Computed values

When ZrS2 in Fm-3m is calculated with PET-MAD-S 1.6 (machine-learned potential), the volume per atom is 20.3 Å³ per atom.
When a two-dimensional (2D) nanosheet of antimony trisulfide (biaxially strained in plane by -0.75%) is calculated with PBEsol, the avg. NN distance rNN is 2.511 Å, the vertical height h between the lowest and highest atoms is 5.032 Å, the minimum distance from Sb to its nearest neighbors is 2.439 Å and the longest Sb–X distance (X = first-shell neighbor) is 2.889 Å.
We ran mBJ on β-tin monosulfide (+2.4% axial strain in the [001] direction) and found that its direction-averaged hole mass mh (harmonic mean) is 0.185 m₀. Measurements on unstrained SnS (orthorhombic, Pnma) find a hole mass of 0.95 m_e (density-of-states).
We ran PBEsol on TiNbO4 in Cmmm and found that its a-axis length is 6.621 Å, its b-axis lattice constant is 6.758 Å, its cell length c is 2.953 Å, its ρ is 5.148 g/cm^3, its avg. NN distance rNN is 1.981 Å and its minimum distance from Nb to its nearest neighbors is 2.010 Å.
We ran LDA on monoclinic Mo2Se3Te5W2 in Pm and found that its mean density of states in a window of roughly ±0.4 eV centred on EF is 0.309 states/eV per atom.
When cubic AlMoNiW in F-43m is calculated with LDA, the calculated E_gap is 0.00 eV.
When tetragonal N3Ti2Zr in I4/mmm is calculated with PBEsol, the incompressibility is 276 GPa.
When monoclinic AsGa2InN2 in Cm is calculated with PET-MAD-S 1.6 (machine-learned potential), the volume per atom is 15.9 Å³ per atom.
When hexagonal ordered PtSb0.5As0.5 in P-6m2 (+2% (0001) biaxial strain) is calculated with PBEsol, the Fermi velocity averaged over the Fermi surface is 7.340 10⁵ m/s, the E(ε) − E(0) is 11.15 meV atom⁻¹ and the average in-plane stress (tensile positive) is 4.582 GPa.
We ran r2SCAN on ScBiAl2O6 in R32 and found that its me* is 0.49 m₀.
We ran PBE on ZrMoN2 in P-6m2 and found that its mean density of states in a window of roughly ±0.2 eV centred on EF is 0.255 states/eV per atom and its Fermi velocity averaged over the Fermi surface is 2.238 10⁵ m/s.
When monoclinic Ga3O6Sc in Cm is calculated with PBE, the E_form is -2.26 eV/atom.
We ran r²SCAN+rVV10 on rhombohedral Co8NbTa2Ti in R3m and found that its mean density of states in a window of roughly ±0.4 eV centred on EF is 1.081 states/eV per atom, its spin polarization near the Fermi level is 1.91 % and its maximum site-projected spin moment is 1.450 μ_B.
We ran LDA on monoclinic GaIMnSe2 in P2/m (lattice fixed to that of MnGaSe2Br) and found that its mean density of states in a window of roughly ±0.2 eV centred on EF is 0.512 states/eV per atom, its spin polarization near the Fermi level is -23.71 % and its maximum site-projected spin moment is 3.637 μ_B.
When trigonal Cd2MgO4Zn in P3m1 (+1.2% (10-10) biaxial strain) is calculated with PBE, the volume per atom is 14.9 Å³ per atom.
When tetragonal hafnium silicate in P-4m2 is calculated with PBE, the ρ is 7.181 g/cm^3, the avg. NN distance rNN is 1.893 Å, the a-axis length is 3.346 Å, the cell length c is 5.590 Å and the average Si-site bond length (4 nearest neighbors) is 1.829 Å. Experimentally, HfSiO4 (hafnon, zircon type, I41/amd) has a density of 7 g/cm³.